Calculated properties

formula, symmetry, case, functional, remark, result
IrSbP, P2_1/c, -, GGA-PBEsol, doubtful, hole mass (harmonic mean over directions) 0.428 m_e
HgTlInPbBr4, Cm, -, r²SCAN, -, hole mass (harmonic mean over directions) 0.644 m_e; shear modulus (Hill average) 7.18 GPa; Young's modulus (Hill average) 18.82 GPa; energy of mixing from HgTl2PbBr4 and HgIn2PbBr4 in the C2/m structure -0.340 meV/atom; Poisson's ratio (Hill average) 0.311; longitudinal speed of sound in a polycrystal 2.024 km/s
CsRb3Pb4Br12, Im-3m, -, HSE, -, hole mass (harmonic mean over directions) 0.171 m_e
Ba2MgBi2, Ibam, -, GGA-PBEsol, doubtful, hole mass (harmonic mean over directions) 0.266 m_e
Ba2CaAlGaP4, Cm, -, r²SCAN, doubtful, hole mass (harmonic mean over directions) 0.818 m_e
Cd3SSeTe, Cc, -, EV93, -, hole mass (harmonic mean over directions) 0.364 m_e
K2Cu2Si3C, I4mm, -, MS2, -, hole mass (harmonic mean over directions) 0.724 m_e
TlInF3, C2/m, -, DFT-LDA, -, hole mass (harmonic mean over directions) 1.712 m_e
Mo5S3Se7, Cm, -, rVV10, -, hole mass (harmonic mean over directions) 0.905 m_e; shear modulus (Hill average) 31.64 GPa; Young's modulus (Hill average) 78.71 GPa; Poisson's ratio (Hill average) 0.244
InSiS3, C2/m, "nanosheet, 2 layers", rev-vdW-DF2, doubtful, hole mass (harmonic mean over directions) 0.854 m_e
Rb2SbSnH, P2_1/m, -, r²SCAN, -, hole mass (harmonic mean over directions) 0.476 m_e
GeBiTe3, P-31m, "nanosheet, 3 layers", DFT-LDA, -, hole mass (harmonic mean over directions) 0.534 m_e
Cs2ZnSnTe2Se2, C2, -, GGA-PBEsol, -, hole mass (harmonic mean over directions) 0.538 m_e; shear modulus (Hill average) 9.43 GPa; Young's modulus (Hill average) 24.23 GPa; highest zone-centre vibration of the computed cell 225.3 cm⁻¹; energy of mixing from Cs2ZnSnTe4 and Cs2ZnSnSe4 in the I-42m structure 13.71 meV/atom; Poisson's ratio (Hill average) 0.285
BeZnS2, Cm, -, BEEF-vdW, -, hole mass (harmonic mean over directions) 0.515 m_e
Ga4Se3S, C2/m, "nanosheet, 2 layers", DFT-LDA, -, hole mass (harmonic mean over directions) 2.330 m_e
HgAl4Sb4Te, Cm, -, GGA-PBEsol, -, hole mass (harmonic mean over directions) 0.171 m_e
Sn4Cd3HgSe8, R3m, -, r2SCAN+D3(BJ), -, hole mass (harmonic mean over directions) 0.481 m_e; energy of mixing from SnHgSe2 and SnCdSe2 in the R3m structure 0.410 meV/atom
InGaSSe, P3m1, "sheet, 4 layers", PBEsol+D3(BJ), -, hole mass (harmonic mean over directions) 3.052 m_e
Y2TaNbN4O2, Pm, -, GGA-PBEsol, -, hole mass (harmonic mean over directions) 0.909 m_e; shear modulus (Hill average) 68.35 GPa; Young's modulus (Hill average) 181.9 GPa; highest zone-centre vibration of the computed cell 863.6 cm⁻¹; energy of mixing from YNbN2O and YTaN2O in the Pmc21 structure 0.446 meV/atom; Poisson's ratio (Hill average) 0.331
FrK2Au3Bi2, R-3m, -, GAM, -, hole mass (harmonic mean over directions) 0.319 m_e; shear modulus (Hill average) 7.36 GPa; Young's modulus (Hill average) 18.83 GPa; elastic constant C11 22.67 GPa; elastic constant C12 8.37 GPa; elastic constant C13 11.46 GPa
Sb3AsN4O4, P1, -, mBJ, -, hole mass (harmonic mean over directions) 3.193 m_e
InGa3AlP5, Imm2, -, GGA-PBEsol, -, hole mass (harmonic mean over directions) 0.232 m_e; shear modulus (Hill average) 45.92 GPa; Young's modulus (Hill average) 115.9 GPa; Poisson's ratio (Hill average) 0.262; Vickers hardness (empirical estimate) 6.933 GPa
Zn6TeS5, P31m, -, r²SCAN, -, hole mass (harmonic mean over directions) 0.445 m_e; energy of mixing from ZnTe and ZnS in the P63mc structure 28.27 meV/atom
MgZn2Hg2S3Se2, C2, -, r²SCAN, -, hole mass (harmonic mean over directions) 0.322 m_e; energy of mixing from MgZn4S3Se2 and MgHg4S3Se2 in the I-4m2 structure 3.020 meV/atom
NaLiZnO2, C2/m, -, r2SCAN+D3(BJ), doubtful, hole mass (harmonic mean over directions) 1.049 m_e
Mg4SnSe5, Imm2, -, r2SCAN+rVV10, doubtful, hole mass (harmonic mean over directions) 2.431 m_e
SnO (stannous oxide), Pca2_1, "nanosheet, 1 layer", rVV10, -, hole mass (harmonic mean over directions) 1.125 m_e
LiFeSn2O6, R3, -, LDA+SOC, doubtful, hole mass (harmonic mean over directions) 1.954 m_e
BeCdSe2, Pmn2_1, -, HISS, doubtful, hole mass (harmonic mean over directions) 0.700 m_e
TiSnPtSe6, P312, "nanosheet, 2 layers", DFT-LDA, doubtful: the gap is so narrow that the bands may be inverted, hole mass (harmonic mean over directions) 0.228 m_e
Mg2HfGeO6, R3, -, WC, doubtful, hole mass (harmonic mean over directions) 1.633 m_e
Ba3CaS4, Cmmm, -, GGA-PBEsol, doubtful, hole mass (harmonic mean over directions) 0.527 m_e